Calculated properties

amorphous indium gallium zinc oxide with an atomic ratio of In:Ga:Zn = 5:1:3, O atom (bonded to 4 In; 3.86 Å from the defect) at an O vacancy (charge +2; the missing O was bonded to 3 In and 1 Ga; nearest metals In at 2.3 Å, In at 2.3 Å, Ga at 2.5 Å, In at 2.6 Å and In at 3.4 Å) by LAK on r2SCAN geometries (remark: such values missed their lab check; a learned potential made the glass) => C_Q (e²qQ/h) of ¹⁷O 2.69 MHz
a-SiCN:H (21 at.% H, Si46N32C26H28), reaction Si-C + H2O → Si-OH + H-C of one molecule with one Si-C bond, one bond chosen as representative, 1.9 Å long, coordination 2 N + 2 C at the attacked Si and 2 H + 2 Si at the leaving C, angles to the bond at that C 107°, 110°, 112° by r2SCAN+rVV10 (remark: the glass is a bond-switching model; this glass's gap and easiest reactions may be those of defects) => zero-point energy correction to the transition-state energy relative to the free gas and the empty glass 0.00 eV, ZPE correction to ΔE_rxn (relative to the separated gas molecule and glass) 0.17 eV
IGZO (ZnInGaO4) in R3m, F_O center, ordered crystal model, O site in a 1 Ga/3 Zn coordination shell, defect charge q = +1, N_def = 1×10^20 cm^-3, phonon-electron scattering omitted by HSE06 (partly with r2SCAN force constants) + T-matrix and Boltzmann transport (remark: the same calculation in r2SCAN missed its lab check on dopants that give free carriers; the defect's scattering is probably a little low; the real, disordered material conducts heat much less well) => avg. phonon-defect relaxation rate 1/τ_def (f = 0.5 THz) 0.016 ns⁻¹, avg. phonon-defect relaxation rate 1/τ_def (f = 1 THz) 0.32 ns⁻¹, avg. phonon-defect relaxation rate 1/τ_def (f = 1.5 THz) 2.9 ns⁻¹, avg. phonon-defect relaxation rate 1/τ_def (f = 2 THz) 38 ns⁻¹, avg. phonon-defect relaxation rate 1/τ_def (f = 3 THz) 37 ns⁻¹, avg. phonon-defect relaxation rate 1/τ_def (f = 4 THz) 39 ns⁻¹
gaseous BiOCl, name: chlorooxobismuth by ωB97M-V without VV10//ωB97X-D3(BJ) (remark: not checked against measurements) => static electronic polarizability (α_xx + α_yy + α_zz)/3 8.76 Å^3
indium monophosphide (InP), Cu_i center, q = +1 by r2SCAN (remark: rough, as an atom is too loosely held to be harmonic) => Cu self-force constant along the softest principal axis 0.9 eV/Å², middle eigenvalue of the on-site force-constant matrix of Cu 3.6 eV/Å², largest eigenvalue of the on-site force-constant matrix of Cu 3.6 eV/Å²
gas-phase dissociative ionization e⁻ + Ga(OMe) → Ga + OCH3⁺ (rearranged) + 2 e⁻ by B2GP-PLYP-D3(BJ)//ωB97X-D3(BJ) (remark: not checked against measurements) => 0 K thermochemical threshold energy 11.32 eV
H interstitial near the Si(001) interface with Al2O3, 6.4 Å into the amorphous Al2O3 from interface 2, the lower (001) face of Si against Al2O3, bonded to 1 O at charge +1, bonded to 2 Al at charge -1 by HSE06 (remark: one site in one model; this method missed its lab check) => (+1/-1) charge transition level above the Si VBM 0.92 eV, E_C − E_t (+1/-1, Si) 0.21 eV, +1/-1 CTL referenced to the VBM of amorphous Al2O3 3.83 eV, E_C − E_t (+1/-1, a-Al2O3) 1.61 eV
β-trisilicon tetranitride in P63/m, Si_N center, N site, CN = 3 (Si), d_avg = 1.73 Å, M = 1 μB (q = +2), 0 μB (q = +1) by r2SCAN (remark: one charge would lose its carrier to a band; this method missed its lab check) => (2+/+) level relative to the valence band maximum -0.24 eV, (2+/+) level's depth below the conduction band minimum 5.23 eV
germanium-doped InAs (F-43m) with a dopant concentration of 6.6×10²⁰ atoms/cm³ (3.7% of the arsenic replaced), ordered array of charge-neutral dopants, undoped lattice constants from r2SCAN+rVV10 by r2SCAN (remark: the same calculation in HSE06 missed its lab check) => change in conductivity effective mass on including SOC (pristine host, rigid-band model, same hole density) 23 %
process e⁻ + RuH2(PF3)2 → RuH2(PF3) + PF3⁻ (dissociative attachment, gas phase) by r2SCAN-D4//ωB97X-D3(BJ) (remark: not checked against measurements) => 0 K thermochemical threshold energy 1.93 eV
a shorted capacitor of wurtzite AlN (0001) between N-ended MoN(0001) electrodes, 8 cation planes thick, NiAs-type MoN strained to fit the film, abrupt single-domain model by PBEsol on r2SCAN+rVV10 geometries (remark: the same calculation in HSE06 missed its lab check; an electrode reconstructed) => electron barrier Φ_e at the interface with negative bound polarization charge 2.63 eV, electron barrier Φ_e at the interface with positive bound polarization charge 3.35 eV, hole Schottky barrier height with polarization pointing away from the interface 1.61 eV, hole Schottky barrier height with polarization pointing toward the interface 0.89 eV
MoPt in Pmma, (100) top surface, current along [010], single crystal with fully diffuse surfaces by r2SCAN + a Boltzmann size-effect model (remark: not checked against measurements; its bulk resistivity comes from a calculation that missed its lab check) => ρ_film (5 nm, 295 K) 17.6 micro-ohm cm, ρ_film (10 nm, 295 K) 15.7 micro-ohm cm, ρ_film (20 nm, 295 K) 14.6 micro-ohm cm
the gas-phase reaction SnMe3(NMe2) → SnHMe3 + MeN=CH2 by transition-state theory on ωB97M(2)//PBE0-D3(BJ) (remark: not checked against measurements) => log10 k∞ (s⁻¹) at 200 °C -15.8, log10 k∞ (s⁻¹) at 300 °C -10.7, log10 k∞ (s⁻¹) at 400 °C -7.1
wet-etch reaction in which HF in water breaks the Si-Si bond of silicon modeled as a Si(SiH3)F2-SiH3 cluster, 6 extra explicit H2O, [etchant] = 1 M, associative pathway by LC-ωPBE-D3(BJ)/SMD//B3LYP-D4 (remark: this method missed its lab check; B3LYP-D4 and ωB97M-V disagree, so the saddle may be misplaced) => Δ‡G at 25 °C (greatest increase from the reactants or any preceding local minimum) 97.8 kJ mol⁻¹, log10 of the Eyring rate constant per bond (s⁻¹) at 25 °C and 1 M etchant -4.3
free pair of neutral barium and platinum atoms, screened-to-unscreened ratio of the internuclear potential, for the lowest state found by scalar-relativistic r2SCAN (remark: not checked against measurements; lacks spin-orbit coupling, which matters here) => screening function at r = 2 Å -8.53e-05, screening function at r = 2.2 Å -0.000165
clean α-MoO3(010) surface with an adsorbed Ir_2 cluster, adsorbed without reacting with the surface by rev-vdW-DF2 (remark: the same calculation in r2SCAN+rVV10 missed its lab check; an atom lies within the surface) => energy of the heaped or upright form less the flat-lying form 1.80 eV